r²SCAN gives rhombohedral RbAgF6 (R-3) a mass per unit volume of 4.07 g/cc and a formation energy ΔEcp relative to the most competing phases of -30 meV per atom.